Calculated properties

Calculations on KPdCrF$_6$ (R3) with r²SCAN+U yield a maximum local moment m$_{max}$ of 2.45 μ_B and a net magnetization of 0.00 T.

With r2SCAN meta-GGA, we obtain for CsCdBS3 (Aem2) a density of 3.45 g/cm3 and a formation energy with respect to competing phases of 46 meV/atom.

Calculations on alpha-NaFeO2-type SrHfN$_2$ with HSE06 hybrid DFT yield a computed band-gap energy of 1.17 eV.

Calculations on LaZrSbO6 (P6322) with HSE06 hybrid DFT yield a computed band-gap energy of 5.31 eV.

Calculations on La2GaGe2 (Cmcm) with DFT (PBE) yield a computed band-gap energy of 0.00 eV.

Calculations on Zr$_3$AlN (Cmcm) with r²SCAN+rVV10 yield a formation energy per atom of -1.12 eV atom⁻¹.

With DFT (PBE), we obtain for ScCuSi (P4/nmm) a density of 4.69 g/cm3, a cohesive energy (E$_{coh}$) of 4.70 eV atom⁻¹ and an electronic DOS g(E$_F$) of 0.36 per eV per atom. Experiment gives ScCuSi (TiNiSi type, Pnma) a density of 4.81 g/cm³ (X-ray density, X-ray diffraction).

With r²SCAN+rVV10, we obtain for RbAlSb$_2$ (Cc) a density of 4.18 g/cm3, a formation energy with respect to competing phases of 6 meV/atom and a cohesive energy (E$_{coh}$) of 2.96 eV atom⁻¹.

With r²SCAN+U, we obtain for Li$_3$Co$_2$SbO$_6$ (Fddd) a maximum local moment m$_{max}$ of 2.60 μ_B, a net magnetization of 0.00 T and an energy change from FM to the most stable non-FM ordering of -29 meV per magnetic atom.

With r2SCAN meta-GGA, we obtain for VIrSi (Pnma) a density of 10.69 g/cm3, a cohesive energy (E$_{coh}$) of 6.29 eV atom⁻¹ and an electronic DOS g(E$_F$) of 0.066 per eV per atom.

With r2SCAN meta-GGA, we obtain for La$_2$IrAu$_3$Ga$_4$ (P$\bar{4}$m2) a bulk modulus B$_0$ of 109 GPa.

With r²SCAN+rVV10, we obtain for Rb$_2$NaTlF$_6$ (Fm$\bar{3}$m) a formation energy per atom of -2.72 eV atom⁻¹.

With r²SCAN+rVV10, we obtain for YNi5 (P6/mmm) a maximum local moment m$_{max}$ of 0.51 μ_B, a net magnetization of 0.28 T, a magnitude of the spin polarisation P at the Fermi energy of 51 % and an energy change from FM to the most stable non-FM ordering of 27 meV per magnetic atom.

With DFT (PBE), we obtain for GdPt2Sn (P63/mmc) a modulus of rigidity (G) of 45 GPa and a modulus of elasticity in tension of 121 GPa.

Calculations on Cs$_2$CrCl$_6$ (I4/mmm) with r²SCAN+U+rVV10 yield a density of 3.43 g/cm3 and a formation energy with respect to competing phases of 56 meV/atom.

Calculations on Ni$_7$CuAs (P4$_2$/mnm) with DFT (PBEsol) yield an average volume per atom of 10.8 Å³/atom.